DFT results

| formula | space group | case | functional | remark | result | experiment |
|---|---|---|---|---|---|---|
| hexagonal TiCrGe | P-62m, No. 189 | spin polarization neglected | PBE | - | formation enthalpy -0.4 eV/atom | - |
| cubic Na6O(SO4)S | F-43m, No. 216 | - | r²SCAN | - | computed bandgap energy 2.3 eV | - |
| orthorhombic diboron trioxide | Fmm2, No. 42 | - | HSE06 | - | computed bandgap energy 7.2 eV | B2O3 (amorphous): optical gap = 7.2 eV (UV absorption edge) |
| GdTaIr2Sb2 | I-42d | - | r²SCAN | - | total magnetic moment per atom 0.0 μB/atom | - |
| monoclinic GdMgOsB6 | P2/m, No. 10 | - | r²SCAN | - | computed bandgap energy 0.0 eV | - |
| tetragonal EuGaHF4 | P4/nmm, No. 129 | - | r²SCAN+rVV10 | the magnetic order is undecided | largest site-resolved magnetic moment 6.78 μ_B; magnetization 0.80 T; lowest energy among non-FM spin configurations, referenced to FM 0.0 meV per magnetic atom | - |
| Ni9O10 | P-1 | - | r²SCAN+U | - | largest site-resolved magnetic moment 1.66 μ_B; magnetization 0.00 T; lowest energy among non-FM spin configurations, referenced to FM -68 meV per magnetic atom | - |
| Sr2MnGe2O7 melilite | - | - | r²SCAN | - | theoretical density 4.44 g cm⁻³; energy relative to competing phases 2 meV per atom; cohesive energy of the solid 5.29 eV/atom | - |
| CaNiF5 | P-1 | - | r²SCAN+U | - | theoretical density 3.38 g cm⁻³; energy relative to competing phases -3 meV per atom | - |
| tetragonal Er2HgSb2 | P4/nmm, No. 129 | - | r²SCAN | - | theoretical density 9.25 g cm⁻³; D(E_F) 0.221 per eV per atom | - |
| tetragonal Rb2MgCdF6 | P4/mmm, No. 123 | - | HSE06 | - | computed bandgap energy 5.8 eV | - |
| trigonal zinc fluoroberyllate | P3_121, No. 152 | - | PBE | - | computed bandgap energy 5.5 eV | - |